With r²SCANh, we obtain for Ti4O7 (P-1) a computed minimum direct band gap of 1.02 eV.

With HSE06, we obtain for FeLiPO4 (Pnma) (on the r2SCAN+U structure) a computed minimum direct band gap of 4.18 eV.

Calculations on Ti6Na2O13 (C2/m) (on the r2SCAN structure) with r²SCANh yield a computed minimum direct band gap of 4.34 eV. As measured, it has a band gap of 3.5 eV (powder).

Calculations on ε-TeI4 (on the r2SCAN+rVV10 structure) with G0W0 from r²SCAN, plus r²SCAN's shift by spin-orbit coupling yield a computed minimum direct band gap of 2.38 eV.